When an O atom (bonded to 1 In, 1 Ga and 1 Zn; to 2 In, 1 Ga and 1 Zn without the defect; 3.06 Å from the defect) at an O vacancy holding two H (charge 0; as two H on metals; the missing O was bonded to 2 In and 1 Ga; nearest metals Ga at 1.8 Å, In at 2.3 Å, Zn at 2.8 Å, In at 2.9 Å and Zn at 3.5 Å) in a-InGaZnO4 (cooling rate 270 K/ps) is calculated with LAK on r2SCAN geometries (remark: such values missed their lab check; a learned potential made the glass; includes a lasting rearrangement of the glass), the ¹⁷O NMR quadrupolar coupling parameter C_Q is 2.88 MHz.
When an O atom (bonded to 3 In and 1 Ga; 2.71 Å from the defect) at interstitial H (charge -1; as H on metal; nearest metals Ga at 1.5 Å, Ga at 2.6 Å, Ga at 2.9 Å, In at 2.9 Å and In at 3.3 Å) in amorphous In-Ga oxide (In:Ga = 2:1) is calculated with HSE06 on r2SCAN geometries (remark: such values missed their lab check; a learned potential made the glass; usually not the lowest form at this charge; includes a lasting rearrangement of the glass), the ¹⁷O NMR quadrupolar coupling parameter C_Q is 2.06 MHz.
We ran r2SCAN with semicore states on an O atom (bonded to 3 Ga at 1.87 to 1.90 Å) in glassy Ga2O3 (no defects, quench #2) (remark: such values missed their lab check; a learned potential made the glass) and found that its ¹⁷O NMR quadrupolar coupling parameter C_Q is 5.62 MHz.
We ran LAK on r2SCAN geometries on an O atom (bonded to 3 In and 1 Ga; 3.17 Å from the defect) at interstitial H (charge +1; as a hydroxyl; nearest metals Ga at 2.4 Å, Ga at 2.7 Å, In at 2.8 Å, Ga at 3.1 Å and Ga at 3.4 Å) in amorphous In-Ga-Zn oxide (In:Ga:Zn = 3:2:1) (remark: such values missed their lab check; a learned potential made the glass) and found that its ¹⁷O NMR quadrupolar coupling parameter C_Q is 2.35 MHz.
When an O atom (bonded to 2 In, 1 Ga and 1 Zn at 1.80 to 2.53 Å) in a-InGaZnO (In:Ga:Zn = 2:1:1) (no defects, quench #4) is calculated with LAK on r2SCAN geometries (remark: such values missed their lab check; a learned potential made the glass), the ¹⁷O NMR quadrupolar coupling parameter C_Q is 4.00 MHz.
When an O atom (bonded to 2 In and 2 Zn at 1.92 to 2.16 Å) in a-InGaZnO (In:Ga:Zn = 1:1:2) (no defects, quench #4) is calculated with r2SCAN with semicore states (remark: such values missed their lab check; a learned potential made the glass), the ¹⁷O NMR quadrupolar coupling parameter C_Q is 2.13 MHz.
We ran HSE06 on r2SCAN geometries on an O atom (bonded to 2 In and 1 Ga; 2.52 Å from the defect) at an O vacancy holding one H (charge -1; as H on metal; the missing O was bonded to 2 In and 1 Zn; nearest metals Ga at 1.1 Å, Zn at 1.8 Å, Zn at 2.0 Å, In at 3.3 Å and Zn at 3.4 Å) in amorphous In-Ga-Zn oxide (In:Ga:Zn = 3:1:1) (remark: such values missed their lab check; a learned potential made the glass; it may ionize in a larger cell; metals trap two of the electrons, and in HSE06 such forms are almost never as stable as charge +1) and found that its ¹⁷O NMR quadrupolar coupling parameter C_Q is 5.42 MHz.
When an O atom (bonded to 3 In at 2.08 to 2.10 Å) in glassy In2O3 (no defects, quench #4) is calculated with DFT (r2SCAN) (remark: such values missed their lab check; a learned potential made the glass), the ¹⁷O NMR quadrupolar coupling parameter C_Q is 4.34 MHz and the η (EFG) is 0.83.
When an O atom (bonded to 2 In and 1 Ga; 3.93 Å from the defect) at interstitial H (charge -1; as a hydroxyl; nearest metals Ga at 2.3 Å, In at 2.5 Å, Ga at 2.6 Å, In at 2.8 Å and Ga at 2.9 Å) in amorphous In-Ga-Zn oxide (In:Ga:Zn = 1:2:1) is calculated with DFT (r2SCAN) (remark: such values missed their lab check; a learned potential made the glass; it may ionize in a larger cell; metals trap two of the electrons, and in HSE06 such forms are almost never as stable as charge +1; includes a lasting rearrangement of the glass), the ¹⁷O NMR quadrupolar coupling parameter C_Q is 4.58 MHz and the η (EFG) is 0.40.
We ran HSE06 on r2SCAN geometries on an O atom (bonded to 3 In and 1 Zn; 2.50 Å from the defect) at an O vacancy (charge +2; the missing O was bonded to 4 In; nearest metals In at 2.1 Å, In at 2.2 Å, In at 2.3 Å, In at 2.3 Å and In at 3.4 Å) in amorphous In-Zn oxide (In:Zn = 5:1) (remark: such values missed their lab check; a learned potential made the glass; includes a lasting rearrangement of the glass) and found that its ¹⁷O NMR quadrupolar coupling parameter C_Q is 2.51 MHz.
We ran DFT (r2SCAN) on an O atom (bonded to 1 In and 3 Zn; 3.33 Å from the defect) at an O vacancy holding one H (charge -1; as H on metal; the missing O was bonded to 1 In and 3 Zn; nearest metals Zn at 1.5 Å, Zn at 2.0 Å, Zn at 2.1 Å, In at 2.1 Å and In at 3.5 Å) in amorphous In-Zn oxide (In:Zn = 1:3) (remark: such values missed their lab check; a learned potential made the glass; it may ionize in a larger cell; metals trap two of the electrons, and in HSE06 such forms are almost never as stable as charge +1; the sign means little, as η is near 1) and found that its ¹⁷O NMR quadrupolar coupling parameter C_Q is 2.85 MHz and its η (EFG) is 0.92.
When an O atom (bonded to 2 Ga and 1 Zn; 2.96 Å from the defect) at an O vacancy holding one H (charge -1; as H on metal; the missing O was bonded to 3 Ga; nearest metals Ga at 1.9 Å, Ga at 1.9 Å, Ga at 2.3 Å, Zn at 3.2 Å and Ga at 3.3 Å) in non-crystalline Ga-Zn oxide of metal composition Ga:Zn = 2:1 is calculated with DFT (r2SCAN) (remark: such values missed their lab check; a learned potential made the glass; metals trap two of the electrons, and in HSE06 such forms are almost never as stable as charge +1), the ¹⁷O NMR quadrupolar coupling parameter C_Q is 5.98 MHz and the η (EFG) is 0.62.
When an O atom (bonded to 1 Ga and 3 Zn; 3.94 Å from the defect) at interstitial H (charge -1; as a hydroxyl; nearest metals Zn at 2.4 Å, Zn at 2.4 Å, Zn at 2.6 Å, Zn at 2.7 Å and In at 2.7 Å) in a-InGaZnO (In:Ga:Zn = 1:3:6) is calculated with HSE06 on r2SCAN geometries (remark: such values missed their lab check; a learned potential made the glass; it may ionize in a larger cell; metals trap two of the electrons, and in HSE06 such forms are almost never as stable as charge +1), the ¹⁷O NMR quadrupolar coupling parameter C_Q is 3.08 MHz.
When an O atom (bonded to 2 In and 2 Zn at 1.97 to 2.30 Å) in amorphous In-Zn oxide (In:Zn = 2:1) (defect-free, quenched sample 2) is calculated with LAK on r2SCAN geometries (remark: such values missed their lab check; a learned potential made the glass), the ¹⁷O NMR quadrupolar coupling parameter C_Q is 2.25 MHz.
We ran DFT (r2SCAN) on an O atom (bonded to 1 In and 2 Ga; 1.99 Å from the defect) at interstitial H (charge -1; as a hydroxyl; nearest metals Zn at 2.4 Å, Zn at 2.4 Å, Ga at 2.5 Å, Zn at 2.6 Å and Ga at 2.8 Å) in a-InGaZnO (In:Ga:Zn = 4:2:3) (remark: such values missed their lab check; a learned potential made the glass; it may ionize in a larger cell; metals trap two of the electrons, and in HSE06 such forms are almost never as stable as charge +1) and found that its ¹⁷O NMR quadrupolar coupling parameter C_Q is 4.73 MHz and its η (EFG) is 0.09.
When an O atom (bonded to 4 In; 3.47 Å from the defect) at an O vacancy holding two H (charge +2; as one H on metal and a hydroxyl; the missing O was bonded to 1 In, 1 Ga and 2 Zn; nearest metals Zn at 1.7 Å, Ga at 2.0 Å, Zn at 2.1 Å, In at 3.0 Å and Ga at 3.4 Å) in a-InGaZnO (In:Ga:Zn = 3:1:2) is calculated with HSE06 on r2SCAN geometries (remark: such values missed their lab check; a learned potential made the glass; includes a lasting rearrangement of the glass), the ¹⁷O NMR quadrupolar coupling parameter C_Q is 2.54 MHz.
We ran HSE06 on r2SCAN geometries on an O atom (bonded to 1 Ga and 3 Zn; 3.45 Å from the defect) at interstitial H (charge -1; as a hydroxyl; nearest metals Zn at 2.5 Å, Zn at 2.7 Å, Zn at 2.8 Å, Ga at 2.9 Å and Ga at 3.0 Å) in non-crystalline Ga-Zn oxide of metal composition Ga:Zn = 1:2 (remark: such values missed their lab check; a learned potential made the glass; it may ionize in a larger cell; metals trap two of the electrons, and in HSE06 such forms are almost never as stable as charge +1) and found that its ¹⁷O NMR quadrupolar coupling parameter C_Q is -2.57 MHz.